With TASK, we obtain for Zn2SnGeAs4 in I-4 a calculated Eg,dir^TASK − Eg,fund^TASK of 0.00 eV.
With at 0 K, r2SCAN+rVV10, we obtain for B2S2O9 in C2 a max. clamped EO coefficient rij of 0.90 pm/V, a largest product of refractive index cubed and clamped Pockels coefficient of 3.6 pm/V and a clamped n³r/ε in the optimal direction (ε parallel to the applied field) of 0.83 pm/V.
Calculations on ZnGaAlS4 in I-4 with TASK yield a calculated Eg,dir^TASK − Eg,fund^TASK of 0.29 eV.
With HSE06, we obtain for triclinic Sc11Nb3O24 in P1 a calculated bandgap energy of 4.92 eV.
Calculations on the (100) tetragonal ordered AlSb0.5As0.5 surface in P-4m2 with r2SCAN+rVV10 yield a surface energy γ of 0.82 J/m^2.
With r2SCAN+rVV10, we obtain for tetragonal CuGa2AsS2 in I-4m2 a mean atomic volume of 19.7 A^3/atom.
With r2SCAN, we obtain for the (211) surface of Y3In5O12 in Ia-3d (remark: may be polar) a surface energy γ of 1.36 J/m^2.
Calculations on the (001) tetragonal SrNi2Ge2 surface in I4/mmm (no spin) with r2SCAN yield a surface energy γ of 1.01 J/m^2.
Calculations on hexagonal Sb3OSe3 in P6_3/m with r2SCAN+rVV10 yield a ρ_calc of 5.62 g/cm³, a decomposition energy (negative if stable) of 139 meV per atom, a cohesion energy of 3.15 eV atom⁻¹ and a total density of states (TDOS) at EF of 0.20 per eV per atom.
Calculations on Al4C2SeS in I-4 with r2SCAN yield a mean atomic volume of 15.8 A^3/atom.
With Boltzmann equation in r2SCAN+U, we obtain for Cu2NiSiO5 in C2/m a mean relative phonon linewidth at 300 K (r2SCAN+U) of 2.3 %.
Calculations on monoclinic Zn3SeS2 in Cc with r2SCAN yield a lattice thermal conductivity κa at 300 K from r2SCAN BTE calculations of 18.69 W/mK, a phonon thermal conductivity along b at 300 K from r²SCAN Boltzmann transport calculations of 16.58 W/mK, a κph ∥ c (300 K, BTE, r2SCAN) of 18.90 W/mK, a phonon MFP at 50% of cumulative κL at 300 K from the Boltzmann transport equation with r2SCAN of 215.8 nm, a directionally averaged lattice thermal conductivity κl at 300 K for a monoisotopic composition (Peierls–Boltzmann equation, r2SCAN) of 18.80 W/mK and a 4ph share of heat-carrying phonon scattering at T = 300 K in r2SCAN of 14.3 %.
Calculations on the (0001) surface of Al2S3 in R-3m with r2SCAN+rVV10 yield an E_vac − E_VBM of 7.19 eV.
With r2SCAN, we obtain for Cr2C in Pnnm a ρ_calc of 6.06 g/cm³, a decomposition energy (negative if stable) of 13 meV per atom, a cohesion energy of 4.85 eV atom⁻¹ and a total density of states (TDOS) at EF of 0.30 per eV per atom.
Calculations on triclinic HgC4F6 in P-1 with HSE06+D3 yield a net spin moment of 0.00 μB/atom.
With HSE06, we obtain for orthorhombic Nd3TaO7 in Cmcm a ρ_calc of 7.64 g/cm³ and a decomposition energy (negative if stable) of 10 meV per atom.